With HSE06 on r2SCAN geometries, we obtain for a Zn atom (bonded to 4 O; 2.62 Å from the defect) at interstitial H (charge +1; as a hydroxyl; nearest metals Zn at 2.4 Å, Zn at 2.5 Å, Zn at 2.5 Å, Zn at 2.6 Å and Zn at 2.6 Å) in amorphous oxide of Ga and Zn in the atomic ratio 1:5 (remark: such values missed their lab check; a learned potential made the glass) a C_Q (e²qQ/h) of ⁶⁷Zn of -19.9 MHz.

With r²SCAN, we obtain for a Zn atom (bonded to 4 O; 3.64 Å from the defect) at interstitial H (charge +1; as a hydroxyl; nearest metals Zn at 2.4 Å, Zn at 2.5 Å, Zn at 2.6 Å, Zn at 2.7 Å and In at 2.7 Å) in amorphous In-Zn oxide (In:Zn = 1:2) (remark: such values missed their lab check; a learned potential made the glass) a C_Q (e²qQ/h) of ⁶⁷Zn of 22.7 MHz and an asymmetry parameter η of the electric field gradient tensor of 0.13.

Calculations on a Zn atom (bonded to 4 O; 3.87 Å from the defect) at an O vacancy (charge +2; the missing O was bonded to 1 Ga and 3 Zn; nearest metals Zn at 2.1 Å, Zn at 2.3 Å, Zn at 2.5 Å, Ga at 3.1 Å and Zn at 3.3 Å) in amorphous oxide of Ga and Zn in the atomic ratio 1:2 with r²SCAN (remark: such values missed their lab check; a learned potential made the glass; includes a lasting rearrangement of the glass) yield a C_Q (e²qQ/h) of ⁶⁷Zn of 23.3 MHz and an asymmetry parameter η of the electric field gradient tensor of 0.30.

Calculations on a Zn atom (bonded to 4 O; to 5 O without the defect; 3.73 Å from the defect) at interstitial H (charge -1; as H on metal; nearest metals Zn at 1.6 Å, Zn at 1.6 Å, Zn at 2.6 Å, Zn at 2.7 Å and Zn at 2.9 Å) in amorphous oxide of In and Zn in the atomic ratio 1:5 with HSE06 on r2SCAN geometries (remark: such values missed their lab check; a learned potential made the glass; the structure isn't a minimum in HSE06; usually not the lowest form at this charge; includes a lasting rearrangement of the glass) yield a C_Q (e²qQ/h) of ⁶⁷Zn of -20.9 MHz.